{"compound": "amorphous phase of In-Ga-Zn-O with 10:1:1 cation stoichiometry", "system": "O atom (bonded to 3 In and 1 Ga; 2.35 Å from the defect) at an O vacancy (charge 0; the missing O was bonded to 2 In and 1 Ga; nearest metals In at 1.7 Å, In at 1.8 Å, Ga at 2.2 Å, In at 3.6 Å and Zn at 3.8 Å)", "method": "HSE06 on r²SCAN geometries", "remark": "such values missed their lab check; a learned potential made the glass; it may ionize in a larger cell", "quadrupole coupling C_Q of ¹⁷O [MHz]": 2.78}
{"compound": "amorphous phase of In-Ga-Zn-O with 2:1:1 cation stoichiometry", "system": "O atom (bonded to 1 In, 1 Ga and 1 Zn; 3.99 Å from the defect) at interstitial H (charge +1; as a hydroxyl; nearest metals In at 2.6 Å, Ga at 2.6 Å, In at 2.6 Å, Ga at 2.6 Å and In at 2.9 Å)", "method": "HSE06 on r²SCAN geometries", "remark": "such values missed their lab check; a learned potential made the glass; includes a lasting rearrangement of the glass; the sign means little, as η is near 1", "quadrupole coupling C_Q of ¹⁷O [MHz]": -5.44}
{"compound": "a-InGaZnO₄ (cooling rate 270 K/ps)", "system": "O atom (bonded to 2 In, 1 Ga and 1 Zn; 2.81 Å from the defect) at an O vacancy (charge +2; the missing O was bonded to 1 In, 1 Ga and 1 Zn; nearest metals Zn at 2.0 Å, In at 2.3 Å, Ga at 2.5 Å, Zn at 3.1 Å and In at 3.3 Å)", "method": "LAK on r²SCAN geometries", "remark": "such values missed their lab check; a learned potential made the glass", "quadrupole coupling C_Q of ¹⁷O [MHz]": -2.71}
{"compound": "amorphous phase of In-Ga-Zn-O with 4:2:3 cation stoichiometry", "system": "O atom (bonded to 1 In, 2 Ga and 1 Zn; to 1 In, 1 Ga and 1 Zn without the defect; 2.51 Å from the defect) at interstitial H (charge -1; as a hydroxyl; nearest metals Zn at 2.5 Å, In at 2.7 Å, In at 2.7 Å, In at 2.9 Å and Ga at 3.1 Å)", "method": "HSE06 on r²SCAN geometries", "remark": "such values missed their lab check; a learned potential made the glass; it may ionize in a larger cell; metals trap two of the electrons, and in HSE06 such forms are almost never as stable as charge +1", "quadrupole coupling C_Q of ¹⁷O [MHz]": 2.14}
{"compound": "amorphous phase of In-Ga-Zn-O with 1:2:1 cation stoichiometry", "system": "O atom (bonded to 2 In, 1 Ga and 1 Zn at 1.92 to 2.22 Å), defect-free, quenched sample 3", "method": "r²SCAN with semicore states", "remark": "such values missed their lab check; a learned potential made the glass", "quadrupole coupling C_Q of ¹⁷O [MHz]": 1.38}
{"compound": "amorphous phase of In-Ga-Zn-O with 1:1:2 cation stoichiometry", "system": "O atom (bonded to 3 In and 1 Zn; 3.18 Å from the defect) at interstitial H (charge +1; as a hydroxyl; nearest metals Ga at 2.4 Å, Zn at 2.6 Å, Zn at 2.8 Å, Ga at 2.8 Å and In at 3.0 Å)", "method": "r2SCAN meta-GGA", "remark": "such values missed their lab check; a learned potential made the glass", "quadrupole coupling C_Q of ¹⁷O [MHz]": 2.70, "field-gradient asymmetry η": 0.57}
{"compound": "amorphous In-Ga-Zn oxide (In:Ga:Zn = 2:3:1)", "system": "O atom (bonded to 2 In and 1 Zn at 1.86 to 2.14 Å), defect-free, quenched sample 2", "method": "LAK on r²SCAN geometries", "remark": "such values missed their lab check; a learned potential made the glass", "quadrupole coupling C_Q of ¹⁷O [MHz]": 3.38}
{"compound": "amorphous indium-gallium oxide (1:5 In:Ga)", "system": "O atom (bonded to 3 Ga; 2.73 Å from the defect) at interstitial H (charge +1; as a hydroxyl; nearest metals Ga at 2.3 Å, Ga at 2.6 Å, Ga at 2.6 Å, Ga at 2.7 Å and Ga at 2.9 Å)", "method": "LAK on r²SCAN geometries", "remark": "such values missed their lab check; a learned potential made the glass", "quadrupole coupling C_Q of ¹⁷O [MHz]": 5.43}